{"compound": "Sc3SnGe", "space_group": "Pm-3m", "method": "DFT-PBEsol", "incompressibility [GPa]": 67}
{"compound": "PbMgSeTe", "space_group": "P3m1", "method": "WC", "hole conductivity effective mass (directional harmonic mean) [m₀]": 0.445}